Simulation summary

Crystal	Space group	System	Theory	Remark	Result
fully passivated Si(100)-2×1 with one OH on each dimer atom along one side of the row and one H on each along the other	-	band of the antisymmetric C-H stretch of CH3 bonded to N (the higher in wavenumber of 2 such; 2 modes per cell) at the reacting site after the step O-H* + Hf(NEtMe)4 → O-Hf(NEtMe)3* + HNEtMe, 1.2 nm² surface cell	DFT-PBEsol	the product may have lower forms	ω$_{harm}$ (intensity-weighted mean) 2985 1/cm
α-quartz SiO$_{2}$	-	complex formed by arsenic incorporated on the silicon sublattice and fluorine incorporated on the oxygen sublattice, charge 0, C1 symmetry, local vibrational mode: the only one, mainly a stretch of Si-F, in a phonon gap	PBEsol at r2SCAN's lattice	its lab check passed, but had no case like this	harmonic wavenumber 928 1/cm
β-Si3N4	P63/m	Ge on Si's site next to Si on N's site, charge +3, Cs symmetry, local vibrational mode: the highest of 4, mainly a stretch of N-Si	HSE06 at r2SCAN's lattice	may lie within the host's longitudinal optical band	harmonic wavenumber 1144 1/cm